Simulation summary

PtTa2Te6 [C2/m, No. 12] (at the lattice parameters of PtV2Te6) was studied in r2SCAN meta-GGA, where its density of states within about 0.2 eV of the Fermi energy equals 0.468 states/eV per atom.